Calculations on HgPbTe2 (P-4m2) with HSE06 yield a calculated band gap of 0.44 eV.
Calculations on Ga2SbN2As (P3m1) (at the lattice parameters of Ga2AlN2As) with PBEsol yield a density of electronic states g(E) within roughly 0.2 eV on either side of the Fermi level of 0.316 states/eV per atom, a free-carrier plasma energy in the c direction of 2.970 eV, a ρ × λ (directional average) of 17.54 10⁻¹⁶ Ω m² and an ab-plane ρ × λ of 14.92 10⁻¹⁶ Ω m².
With SCAN+rVV10, we obtain for Ca2Sc2O5 (P4/mmm) a cell volume per atom of 13.5 A^3/atom.
Calculations on Cu2SnS2Se (Imm2) with PBEsol (remark: without LO-TO splitting) yield a highest optical phonon frequency at Γ of 333 cm⁻¹.
With HSE06, we obtain for Rb2Ra2S3 (C2/m) a cell volume per atom of 43.3 A^3/atom.
Calculations on Na8SeO3 (Pm-3m) with PBEsol (remark: doubtful: two programs disagree under PBEsol) yield a hole effective mass (harmonic mean over directions) of 1.022 m₀.
Calculations on Ti2VAu (Ama2) with PBEsol yield an E_f of -0.32 eV per atom.
With HISS, we obtain for Au3Co2NiO6 (C2/m) (remark: not the ground state; doubtful: the cell and its end members may not have kept one structure) an alloy formation enthalpy from the R-3m parent compounds AuCoO2 and AuNiO2 of -59.87 meV atom⁻¹.
With PBEsol, we obtain for Mg3ZnO4 (Pm-3m) (at 15 GPa) a cell volume per atom of 8.8 A^3/atom.
Calculations on NaGaO2 (R-3m) with HSE06 yield a lowest optical-branch frequency at the BZ center (negative for an imaginary mode) of 170.8 cm⁻¹.
Calculations on ZnSbI (Cmcm) with PET-OMat-S+D3(BJ) (machine-learned potential) yield a cell volume per atom of 33.3 A^3/atom.
With WC, we obtain for CGe2Si5 (I-42m) (applied [110]–[001] shear of +2.25%) (remark: doubtful: the gap is so narrow that the bands may be crossed or inverted) a calculated band gap of 0.04 eV.